{"formula": "Ru", "sg": "P63/mmc", "case": "cleavage through a sheet of Y on Ru sites in the (0001) plane, 3.95 Y per nm² or 1 per 4 primitive cells of the plane, neutral cell, cut between atomic planes 2.13 Å apart", "xc": "r²SCAN+rVV10 on r²SCAN geometries", "remark": "the same calculation in r2SCAN missed its lab check", "change in the relaxed work of separation per Y atom (its segregation energy from the crystal to the new surface, negative if it embrittles) [eV]": -2.85, "relative change in the relaxed work of separation (from the pure crystal's) [%]": -27.6}
{"formula": "monoclinic gallium sesquioxide", "case": "(Li_Ga + Sn_Ga) complex, charge 0, spin 1/2, on the Ga site with 6 O at a mean 2.00 Å and the Ga site with 6 O at a mean 2.00 Å, about C1 symmetry, nucleus: O with 2 Ga at 1.80 Å and 1 Li at 1.97 Å, 2.91 Å from the atom with the most spin", "xc": "PBEsol on HSE06 geometries", "isotropic ¹⁷O hyperfine coupling a [MHz]": -9.11, "axial ¹⁷O hyperfine coupling b (A∥ = a + 2b) [MHz]": -20.1, "quadrupole coupling eQVzz/h of ¹⁷O [MHz]": 3.85, "net spin on the atom (in its Voronoi cell) [electrons]": 0.132}
{"formula": "hexagonal lanthanum sesquioxide", "sg": "P-3m1", "case": "(Sr_La + V_O) complex, charge-state-specific ground-state geometry", "xc": "DD-r²SCAN", "remark": "not checked against measurements", "lowest principal value of the elastic dipole (positive if it expands the crystal) (charge +1, Fermi level at the valence band top) [eV]": 0.4, "middle principal value of the elastic dipole (positive if it expands the crystal) (charge +1, Fermi level at the valence band top) [eV]": 0.4, "highest principal value of the elastic dipole (positive if it expands the crystal) (charge +1, Fermi level at the valence band top) [eV]": 0.7}
{"formula": "bare silicon (001) surface with a 2×1 reconstruction", "case": "band of the wag of GeH2 bonded to Ge (mixed with the rock of GeH2 bonded to Ge; the lower in wavenumber of 2 such; one mode per cell) at the reacting site after the step Ge2H6(g) → Ge2H5* + H* (at the two atoms of one dimer (bare Si and bare Ge)), slab model with a cell area of 2.4 nm²", "xc": "DFT (PBEsol)", "remark": "the product may have lower forms", "harmonic wavenumber [cm-1]": 469}
{"formula": "β-Si3N4(0001) with a mixed termination of 6.0 NH and 6.0 Cl per nm²", "case": "etch step (*N)2(*NH)SiCl + HF(g) + NH3(g) → (*N)2SiClF + *NH2 + NH3(g) (HF breaking the Si-N back bond (to *NH), with NH3 as the proton's relay), lateral cell size: 1.50 nm²", "xc": "HSE06-D3(BJ)//r²SCAN+rVV10 with a ωB97M-V cluster correction", "remark": "r2SCAN+rVV10 missed its lab check on barriers; other bonds change too; the path runs on past a lower adduct; the saddle may be that of another motion", "activation barrier (from an intermediate) [eV]": 2.58, "transition-state energy (relative to the separated reactants) [eV]": 1.22, "reverse barrier (from an intermediate) [eV]": 1.49, "overall barrier (largest rise from any state to a later one, desorption included) [eV]": 2.79}
{"formula": "SiH3 adsorbed on Ni/Si-terminated NiSi(111) precovered with 1.9 Me-amd per nm²", "case": "1.54 nm² cell, Me-amd: N,N'-dimethylacetamidinate", "xc": "optB88-vdW//rev-vdW-DF2", "remark": "the same calculation in rev-vdW-DF2 missed its lab check on clean surfaces; the layer rearranges into a higher form than its reference, and a lower one may exist; the search may have missed a lower arrangement of the layer; the clean surface's cell may differ in width", "change in adsorption energy from the clean surface (positive if weaker) [eV]": 0.18}
{"formula": "hexagonal gallium mononitride", "case": "(S_N + V_N) complex, charge 0, Cs symmetry, local vibrational mode: the 2nd highest of 3, in a phonon gap", "xc": "r2SCAN meta-GGA", "remark": "its lab check passed, but had no case like this; the structure may be metastable in r2SCAN", "harmonic wavenumber [cm-1]": 375, "harmonic wavenumber (³⁴S in place of ³²S at the defect's S) [cm-1]": 366}
{"formula": "a free-standing (001) film of 6 cation layers cut from monoclinic (P21/c) ZrO2", "case": "2×1 cell, bare, doped with 2 In for Zr and 1 O vacancy per 54 Å² cell, dopants in the middle layers", "xc": "r²SCAN+rVV10", "remark": "not checked against measurements; the doped film is only metastable; the k-mesh can miss a band edge", "ionisation energy (face with the higher vacuum level) [eV]": 8.12, "ionisation energy (face with the lower vacuum level) [eV]": 7.81, "electron affinity (face with the higher vacuum level) [eV]": 4.46, "electron affinity (face with the lower vacuum level) [eV]": 4.15, "computed band gap (counting any surface states) [eV]": 3.66}
{"formula": "amorphous InGaZnO4 with a surface OH density of 6.9 nm⁻²", "case": "O atom (in C2H6GaO; bonded to H and Ga, and to Ga of the surface; donating an H bond to O) of the adsorbed product of the step O-GaEt2* + H2O → O-GaEt(OH)* + C2H6 (earlier: GaEt3 binds at O-H and loses Et as C2H6), adsorption density 0.86 nm⁻²", "xc": "r²SCAN ΔSCF on r²SCAN+rVV10 geometries", "remark": "its lab check passed, but had no case like this; one small patch, and a learned potential made the glass; the surface is metastable, as it has a lower form; the product may have lower forms", "core-level O 1s binding energy (from the vacuum level of the adsorbate-free surface, calibrated to one measured line) [eV]": 536.31, "core-level O 1s binding-energy shift (relative to the substrate's own line) [eV]": 1.77, "initial-state part of the O 1s shift (relative to the substrate's own line) [eV]": 0.60, "final-state (screening) part of the O 1s shift (relative to the substrate's own line) [eV]": 1.17}
{"formula": "clean Co(0001)", "case": "C atom (bonded to O and Ru, and to 2 Co of the surface) of intact adsorbed tricarbonyl(1,3-cyclohexadiene)ruthenium, adsorption density 1.19 nm⁻²", "xc": "r²SCAN on r²SCAN+rVV10 geometries", "Bader charge of C (ground state) [e]": 0.45, "Bader charge of C (with the core hole, counting its charge) [e]": -0.25, "adsorbate's gain of Bader electrons with the core hole (which overstates the charge transfer)": 1.08}
{"formula": "reaction Si2H6* → 2 SiH3* on Rh(211) precovered with 1.7 hfac per nm²", "case": "1.78 nm² cell, hfac: hexafluoroacetylacetonate", "xc": "r²SCAN+rVV10//rev-vdW-DF2", "remark": "the same calculation in rev-vdW-DF2 missed its lab check on clean surfaces' barriers; an adsorbed state may be short-lived; the layer has a lower arrangement that the search missed; the layer rearranges into a higher form than its reference, and a lower one may exist; the search may have missed a lower arrangement of the layer; the path may rise further; only an estimate, as no saddle converged; the slab's lower magnetic state isn't used", "reverse activation barrier from the separately adsorbed products [eV]": 5.35}
{"formula": "Ga_Al point defect close to the interface of amorphous Al2O3 on amorphous InGa3Zn2O8", "case": "at a depth of 0.3 Å in amorphous Al2O3 from interface 2, 4-fold coordinated by O", "xc": "HSE06 hybrid DFT", "remark": "one site in one model; a metastable level; involves a charge at which the stack's own anions bond to each other; this method missed its lab check; includes rebonding", "mass-weighted displacement ΔQ between the charge states (+2/+1) [amu^½ Å]": 12.5}
{"formula": "amorphous In-Zn-O with In:Zn = 1:2", "case": "O atom (bonded to 3 In and 1 Zn; 3.71 Å from the defect) at interstitial H (charge +1; as a hydroxyl; nearest metals Zn at 2.4 Å, Zn at 2.4 Å, Zn at 2.5 Å, Zn at 2.6 Å and In at 2.8 Å)", "xc": "r2SCAN meta-GGA", "remark": "not checked against measurements; a learned potential made the glass; without the cell's charged background, about 0.2 eV higher per unit of positive charge; with the core hole its sign may differ", "initial-state O 1s binding-energy shift (relative to its element's mean in the defect-free film) [eV]": 0.52, "initial-state O 1s binding-energy shift (relative to the same atom without the defect) [eV]": 0.05}
{"formula": "a shorted capacitor of tetragonal (P4mm) PbZr0.5Ti0.5O3 (001) between Au(001) electrodes", "case": "17 cation planes thick, ending in (Zr,Ti)O2, ordered alloy, fcc Au strained to fit the film, abrupt single-domain model", "xc": "r²SCAN+rVV10", "remark": "not checked against measurements", "out-of-plane zero-field polarization of the structure in the film's middle [μC/cm²]": 75.6, "out-of-plane strain in the film's middle (relative to the bulk at the same in-plane lattice) [%]": -0.9, "mean out-of-plane polar cation-anion offset in the bulk [Å]": 0.42}
{"formula": "gaseous AlMe(O2CH)", "case": "name: (formato)(methyl)aluminium", "xc": "binary-encounter-Bethe (BEB) theory on G0W0 levels//ωB97X-D3(BJ)", "remark": "this method missed its lab check", "peak total electron-impact ionization cross section [Å²]": 11.2}
{"formula": "ScF3(100) at its fivefold site", "case": "reaction Sc* + 3 F* + 2 THF(g) → Sc vacancy + ScF3(THF)2(g) at a top Sc atom (originally bonded to 5 F), 1.62 nm² cell", "xc": "rev-vdW-DF2//r²SCAN+rVV10", "remark": "not checked against measurements; includes a rearrangement of the surface; the vacancy's form may be peculiar to r2SCAN+rVV10", "overall reaction energy per atom removed [eV]": 2.76}